GW (G₀W₀@r2SCAN) gives Ba1 Ca1 S4 Si1 (P2$_{1}$/m) a theoretical band gap of 4.47 eV.
vdW-DF-cx predicts that potassium monosilicide (KSi) (P3m1) has a theoretical band gap of 0.00 eV.